Calculated properties

## GaAu3Ba2Sb4 [P-4m2]
r2SCAN+rVV10 results
bulk modulus B: 66 GPa

## Al3Pt12Ta [P4/mmm]
r²SCAN results
Ta-site Vzz: 0.43 ×10²¹ V/m²
asymmetry parameter of the electric field gradient at Ta: 0.00
magnitude of the Ta quadrupole coupling constant: 33.3 MHz
maximum tantalum nuclear quadrupole resonance (NQR) frequency: 7.14 MHz

## PtPd4Nb5 [P4/mmm]
r²SCAN results
average Bader volume per Nb atom: 14.2 Å^3
average Bader volume per Pd atom: 17.8 Å^3
average Bader volume per Pt atom: 18.9 Å^3

## ZnFe3Mn2 [P4/mmm]
r²SCAN results
absorptive part of the interband relative permittivity at 3 eV: 12
absorptive part of the interband relative permittivity at 5 eV: 7.6

## CdHg2GeF6 [C2/m]
r2SCAN+rVV10 results
me* along a: 0.39 m_e
electron effective mass along [010]: 0.61 m_e
out-of-plane (⊥ ab) electron effective mass m*: 1.0 m_e

## EuCaI4 [P2/m]
r2SCAN+rVV10 results
mh* (∥ b): 9.8 m_e

## Mg2HfRh3 [P4/mmm]
r²SCAN results
Hf 5d orbital occupancy per atom: 2.9
occupied Hf 5d band center relative to the Fermi level: -3.16 eV
Rh 4d orbital occupancy per atom: 8.6
occupied Rh 4d band center relative to the Fermi level: -2.40 eV

## Ba7Br2Cl12 [P-6]
r2SCAN+rVV10 results
K: 34.8 GPa